Simulation summary

Formula, Space group, lab value, Theory, Result
Zr2Te3, C2/c, -, r2SCAN+rVV10, states at the Fermi level 0.55 per eV per atom
Sc2WCo5B2, P4/mbm, -, r2SCAN meta-GGA, "electrons per atom (filled shells, B 2p) 2.8; band centre from the Fermi level (filled shells, B 2p) -4.15 eV"
Ca5Zn2Sn5, Immm, -, r2SCAN meta-GGA, colour CIELAB (L*) 78; colour CIELAB (a*) 1; colour CIELAB (b*) -3; colour CIELAB (C*) 3
Pd2Cu3Au, Cmmm, -, r2SCAN meta-GGA, colour CIELAB (L*) 83; colour CIELAB (a*) 1; colour CIELAB (b*) 6; colour CIELAB (C*) 6
V4GeAsN2, P-6m2, -, r2SCAN meta-GGA, plasma frequency 3.30 eV; rms Fermi velocity 2.97 ×10⁵ m/s; resistivity times mean free path 15.1 ×10⁻¹⁶ Ω m²; lowest plasma frequency 2.92 eV; highest plasma frequency 3.48 eV; resistivity times mean free path along best axis 12.6 ×10⁻¹⁶ Ω m²
C15H12N6OPbS2, P-1, -, r2SCAN+rVV10, elastic constant (C45) -0.3 GPa; elastic constant (C46) 3.9 GPa; elastic constant (C56) -0.3 GPa
Zr4Co7Ga6, Im-3m, -, r2SCAN meta-GGA, "electrons per atom (filled shells, Zr 4d) 3.2; band centre from the Fermi level (filled shells, Zr 4d) -2.24 eV; electrons per atom (filled shells, Co 3d) 7.8; band centre from the Fermi level (filled shells, Co 3d) -2.05 eV; electrons per atom (filled shells, Ga 4s) 1.2; band centre from the Fermi level (filled shells, Ga 4s) -6.75 eV"
Ba2OSe, Pmn21, -, r2SCAN+rVV10, bulk over shear modulus 2.49; longitudinal sound speed 3.73 km/s; transverse sound speed 1.90 km/s; mean sound speed 2.13 km/s; Debye temperature 208 K; minimum lattice thermal conductivity 0.45 W/(m K)
Ba3Zr2O7, I4/mmm, -, r2SCAN meta-GGA, bulk modulus 130 GPa
Hf2TlC, P63/mmc, -, r2SCAN meta-GGA, interband ε2 (0.5 eV) 18; interband ε2 (0.75 eV) 19; interband ε2 (1 eV) 27; interband ε2 (1.25 eV) 27; interband ε2 (1.5 eV) 18; interband ε2 (2 eV) 19
BaAu4As2, C2/m, -, r2SCAN+rVV10, mean Bader basin volume (Ba) 26.7 Å³; mean Bader basin volume (Au) 24.2 Å³; mean Bader basin volume (As) 22.0 Å³
NH4WCl6, C2/c, -, r2SCAN+U+rVV10, energy above hull 0.0 meV/atom; density 3.29 g/cm³
RbSnS4, P21/c, -, r2SCAN+rVV10, nearest neighbours (S–S) 2.04 Å; nearest neighbours (Sn–S) 2.41 Å; nearest neighbours (Rb–S) 3.28 Å
manganese(III) arsenate, P21/c, -, r2SCAN+U, other spins edge below the valence band top 0.96 eV; other spins edge above the conduction band bottom 1.76 eV
FePt6Zn, P4/mmm, -, r2SCAN meta-GGA, field gradient Vzz (Fe) 1.06 ×10²¹ V/m²; field gradient's asymmetry (Fe) 0.00; field gradient Vzz (Zn) 0.43 ×10²¹ V/m²; field gradient's asymmetry (Zn) 0.00; quadrupole coupling size (Zn) 1.26 MHz; highest NQR line (Zn) 0.379 MHz
KNaCdSnS4, I-4, -, HSE06 hybrid DFT, calculated band gap 3.00 eV
SrP, P-62m, -, r2SCAN+rVV10, mean Bader basin volume (Sr) 20.5 Å³; mean Bader basin volume (P) 35.7 Å³
CsCaSb, P4/nmm, -, r2SCAN+rVV10, nearest neighbours (Ca–Sb) 3.16 Å; nearest neighbours (Cs–Sb) 3.90 Å
K3LaCe2S6, C2/m, -, r2SCAN+rVV10, nearest neighbours (Ce–S) 2.88 Å; nearest neighbours (La–S) 2.90 Å; nearest neighbours (K–S) 3.21 Å
MoPt2, Cmcm, -, r2SCAN meta-GGA, states at Fermi level with spin-orbit coupling 0.47 per eV per atom
Li3Ce2PaS6, C2/m, -, r2SCAN meta-GGA, nearest neighbours (Li–S) 2.68 Å; nearest neighbours (Pa–S) 2.77 Å; nearest neighbours (Ce–S) 2.87 Å
RhPt3Ga2, Pmc21, -, r2SCAN meta-GGA, colour CIELAB (L*) 81; colour CIELAB (a*) 2; colour CIELAB (b*) 5; colour CIELAB (C*) 5
LiY2Os, Fm-3m, -, r2SCAN meta-GGA, volume 20.8 Å³ per atom
C12H20CuN12Na2O18, P-1, -, r2SCAN+rVV10, "electrons per atom (filled shells, Cu 3d) 9.2; band centre from the valence band top (filled shells, Cu 3d) -2.14 eV; electrons per atom (filled shells, C 2p) 1.7; band centre from the valence band top (filled shells, C 2p) -7.16 eV; electrons per atom (filled shells, O 2p) 4.8; band centre from the valence band top (filled shells, O 2p) -3.77 eV"
CaLaCrWO6, Pc, -, r2SCAN+U, elastic constant (C46) 1.2 GPa
Pd5PtSn2, Pbam, -, r2SCAN meta-GGA, unscreened plasma energy of free electrons 1.57 eV; least unscreened plasma energy over polarisations 1.52 eV; lowest plasmon 21.35 eV; plasmonic quality −ε1/ε2 at 633 nm 0.19; sunlight absorbed by an opaque piece 35 %; daylight through a 10 nm film 14 %
NaTl2NpCl6, C2/m, -, r2SCAN+U, "electrons per atom (filled shells, Tl 6s) 2.0; band centre from the valence band top (filled shells, Tl 6s) -4.55 eV; electrons per atom (filled shells, Tl 6p) 0.6; electrons per atom (filled shells, Np 6d) 1.7; electrons per atom (filled shells, Np 5f) 4.2; band centre from the valence band top (filled shells, Np 5f) -0.30 eV"
La2SiP, Cmcm, -, r2SCAN+rVV10, calculated band gap 0.00 eV
Ag2Nb3TeS6, Amm2, -, r2SCAN meta-GGA, width of hyperbolic range 0.06 eV; mean interband ε2 from 800 to 2500 nm 1.5
BaZn5, Pnma, -, r2SCAN meta-GGA, field gradient Vzz (Ba) -8.31 ×10²¹ V/m²; field gradient's asymmetry (Ba) 0.55; quadrupole coupling size (Ba) 47.4 MHz; highest NQR line (Ba) 24.8 MHz
Ba2NpO2N2, I4/mmm, -, HSE06 hybrid DFT, calculated least direct gap 1.54 eV
creedite (Ca3Al2(SO4)(OH)2F8·2H2O), -, "density 2.738 g/cm³ (creedite, single crystal, calculated from X-ray cell)", r2SCAN meta-GGA, shear modulus 32.2 GPa; Young's modulus 83.2 GPa; Poisson ratio 0.29; density 2.75 g/cm³; hydrostatic bulk modulus 64.9 GPa; universal anisotropy index 0.61